formula, case, functional, remark, result
"C-doped AlSb (F-43m, 2.7×10²⁰ cm⁻³, 1.56% of Al sites substituted)", "periodic array of neutral dopants, at the undoped r2SCAN+rVV10 lattice, no spin-orbit coupling", LAK on r²SCAN geometries, not checked against measurements, calculated average position of the spin-minority impurity-derived gap band with respect to the valence band top 0.94 eV; calculated offset from the valence band maximum to the lower edge of the minority-spin in-gap dopant band 0.63 eV; calculated upper limit of the minority-spin band of impurity gap states above the valence-band maximum (VBM) 1.03 eV; occupancy of the minority-spin in-gap impurity band 5 %; C-projected weight of the in-gap impurity band (minority spin) 15 %; percentage of the dopant-induced minority-spin band in the gap residing on the atoms next to carbon 47 %
BAs (F-43m) with a substitutional oxygen concentration of 1.1×10²¹ cm⁻³ (3.12% of the arsenic sublattice), "periodic array of neutral dopants, at the undoped r2SCAN lattice, site symmetry mm2, no spin-orbit coupling", HSE06 on r²SCAN geometries, "not checked against measurements; another form is close in energy, and other methods may prefer it", calculated average position of the spin-minority impurity-derived gap band with respect to the valence band top 1.62 eV; calculated offset from the valence band maximum to the lower edge of the minority-spin in-gap dopant band 1.28 eV; calculated upper limit of the minority-spin band of impurity gap states above the valence-band maximum (VBM) 1.69 eV; occupancy of the minority-spin in-gap impurity band 0.0 %; O-projected weight of the in-gap impurity band (minority spin) 5 %; percentage of the dopant-induced minority-spin band in the gap residing on the atoms next to oxygen 43 %